First-principles data

When O at the Rh(111)/β-Si3N4(0001) coincidence interface (solute coverage 1 atom per 1.56 nm², 25:3 coincidence cell, 30° rotation, Si3N4 strained 2% and 2%) is calculated with RPBE (remark: not checked against measurements; an idealized interface, with no sites tried inside the Si3N4), the impurity segregation energy at the preferred site with respect to an interstitial position in bulk Rh (negative = exothermic) is -2.62 eV.
When the reaction O-H* + MoF6 → O-MoF5* + HF at a full inhibitor layer of butylphosphonic acid (bound by BuPO3H2 + OH* → PC4H10O3* + H2O; 3.4 per nm²), less one molecule per cell, on a-SiO2 with a surface OH coverage of 4.1 per nm² (A = 1.45 nm², P = 10 Pa) is calculated with transition-state theory on optB88-vdW//r2SCAN+rVV10 (remark: not checked against measurements; an unconfirmed saddle; one patch of a glass that a learned potential made; the slab has a lower form; with estimated vibrations), the log10 k_fwd (k_fwd in s⁻¹, adsorbed reactant) at 400 °C is 2.9.
When bis(ethylcyclopentadienyl)ruthenium adsorbed on a full inhibitor layer of ethanol (bound by EtOH → C2H5O* + ½ H2; 6.7 per nm²), less one molecule per cell, on pristine TiN(100) (A = 1.78 nm², P = 10 Pa) is calculated with transition-state theory on r2SCAN+rVV10 (remark: not checked against measurements; its electronic state is in doubt; with estimated vibrations), the log10(equilibrium coverage) of the molecularly adsorbed species at 250 °C, as a fraction of sites and with reactions neglected is -8.1.
We ran HSE06 on r2SCAN geometries on an H atom (neighbours Zn at 1.63 Å (which has 3 O), Zn at 1.74 Å (3 O); nearest O at 2.91 and 2.92 Å; H at 2.21 Å) at an O vacancy holding two H (charge +1; as two H on metals; the missing O was bonded to 1 Ga and 3 Zn; nearest metals Zn at 1.8 Å, Zn at 1.9 Å, Zn at 2.6 Å, Ga at 3.1 Å and In at 3.4 Å) in amorphous InGaZnO4 (remark: a learned potential made the glass; the structure isn't a minimum in HSE06; this form is never the stable one in HSE06) and found that its isotropic part of the ¹H hyperfine tensor is 107 MHz, its principal hyperfine parameter Aii of ¹H (smallest in magnitude) is 103 MHz, its principal ¹H hyperfine coupling constant of intermediate magnitude is 105 MHz and its largest-magnitude eigenvalue of the ¹H hyperfine matrix is 113 MHz.
When H at an interstitial site in amorphous In-Ga-Zn oxide (In:Ga:Zn = 2:1:2 at. ratio) (realization no. 4 of the 161-atom cell) is calculated with HSE06 (relaxed in HSE06) + transition-state theory with r2SCAN prefactors (remark: a learned potential made the glass; the activation energy is too high, to judge by measurements; corrected for the glass's own relaxation), the defect diffusivity at 100 °C in charge state +1, as log10(D in cm²/s) is -17.6, the defect diffusivity at 200 °C in charge state +1, as log10(D in cm²/s) is -14.2, the defect diffusivity at 300 °C in charge state +1, as log10(D in cm²/s) is -12.0 and the defect diffusivity at 400 °C in charge state +1, as log10(D in cm²/s) is -10.5.
We ran DD-RSH-CAM on S on Se's site in monoclinic As2Se3 (space group P21/c) (on the 4e site with 2 As neighbours at a mean 2.41 Å) (remark: this charge state isn't settled) and found that its nearest-neighbour distance dNN of S (neighbour: As), charge -1 is 2.23 Å, its off-center distance of the S dopant, charge state -1 is 0.21 Å, its nearest-neighbour distance dNN of S (neighbour: As), charge -2 is 2.19 Å and its off-center distance of the S dopant, charge state -2 is 0.33 Å.
We ran RPBE//rev-vdW-DF2 on cyclo[C(CHC)CH(O)CHCCHCH]* + O* → cyclo[C(CHC)CH(O)CHCCCH]* + OH* on Ru(10-11) and found that its E_act vs. separately adsorbed reactants is 2.05 eV.
When GaMe3 adsorbed on bare α-Al2O3(0001) (coverage 0.73 per nm², reacted: split into GaCH3 (on O) and 2 × CH3 (on Al), 2 Ga-C bonds opened) is calculated with HSE06-D3//r2SCAN+rVV10 (remark: not checked against measurements; other products may be lower), the reactive chemisorption energy, gas-phase reference (negative = exothermic) is -3.14 eV.
We ran r2SCAN+rVV10 on the reaction [C2H5O]* + Hf(NMe2)4 → NMe2* + [C2H5O]Hf(NMe2)3 (Hf(NMe2)4 = tetrakis(dimethylamido)hafnium) at a full inhibitor layer of ethanol (bound by EtOH + OH* → C2H5O* + H2O; 3.4 per nm²) on amorphous MoO3 surface bearing 4.1 OH groups per square nanometer, a model of the native oxide on Mo metal (surface cell area 1.46 nm²) (remark: not checked against measurements; one patch of a glass that a learned potential made) and found that its ΔE, separated reactants → adsorbed products is -2.15 eV and its overall reaction energy, separated reactants to separated products is -0.58 eV.
When the band of the Si-Cl stretch of Cl bonded to Si (mixed with the motion of the slab's own bonds; the higher in wavenumber of 2 such; one mode per cell) on Si(100)-(2×1):Cl with one Cl bonded to each Si of every dimer (1.2 nm² surface cell) is calculated with r2SCAN+rVV10 (remark: not checked against measurements; this method's intensities are noisy on Si and Ge, and weak ones by twofold or more), the infrared intensity per cell for polarization perpendicular to the surface is 100 km/mol.
We ran r2SCAN+rVV10 on interstitial Fe in 2H-MoS2 (space group P63/mmc) (remark: a lower state may be missing) and found that its Fe site-projected magnetic moment inside the PAW augmentation sphere, defect charge +1 is 2.47 μ_B, its Fe site-projected magnetic moment inside the PAW augmentation sphere, defect charge 0 is 1.91 μ_B and its Fe site-projected magnetic moment inside the PAW augmentation sphere, defect charge -1 is 1.16 μ_B.
When the reaction Cd* + F* + Al(CH3)3(g) → Cd(CH3)* + AlF(CH3)2(g) at a top Cd atom (originally bonded to 7 F) on CdF2 surface with (111) orientation (1.50 nm² supercell) is calculated with ωB97M-V//r2SCAN+rVV10 (remark: not checked against measurements; a state may be metastable), the energy of reaction for ligand uptake is 0.01 eV.
When HfCl4 adsorbed on amorphous Si3N4 with 4.3 F and 4.3 NH per nm² (1.16 nm² cell) is calculated with transition-state theory on optB88-vdW//r2SCAN+rVV10 (remark: not checked against measurements; one patch of a glass that a learned potential made; the slab has a lower form), the activation energy for molecular desorption from the Arrhenius equation at 250 °C is 0.87 eV, the log10(k_des/s⁻¹) for molecular desorption at 150 °C is 6.4, the log10(k_des/s⁻¹) for molecular desorption at 250 °C is 8.4, the log10(k_des/s⁻¹) for molecular desorption at 350 °C is 9.8 and the log10(k_des/s⁻¹) for molecular desorption at 450 °C is 10.7.
We ran RPBE//rev-vdW-DF2 on the reaction CH3CNCH3* → CH3CNCH2* + H* on Al/Ir-terminated IrAl(110) (remark: a stray imaginary mode, so a lower structure may lie near) and found that its ETS − EIS, with the adsorbed reactant as initial state is 1.19 eV.
When the reaction N-H* + Mo(NMe2)4 → N-Mo(NMe2)3* + HNMe2 (Mo(NMe2)4 = tetrakis(dimethylamido)molybdenum) on AlN(0001) with 3/4 ML NH2 and 1/4 ML NH3 on the top-layer Al atoms (surface cell area 1.00 nm²) is calculated with optB88-vdW//r2SCAN+rVV10 (remark: r2SCAN+rVV10 missed its lab check on barriers; a lower path may exist; crowded by its periodic images; its electronic state is in doubt; the polar slab has an unscreened field), the activation barrier relative to the adsorbed state is 1.53 eV and the ΔETS (vs. separated reactants) is 0.68 eV.
When the gas-phase reaction P(OtBu)3 + NH3 → P(NH2)(OtBu)2 + tBuOH is calculated with PBE0-D3(BJ) (remark: not checked against measurements; the barrier from the reactants' complex may be much higher), the enthalpy of activation at 298 K (one step, relative to separated reactants) is 143.9 kJ/mol and the entropy of the transition state relative to the separated reactants at 298 K and 1 bar, single step is -163 J/(mol K).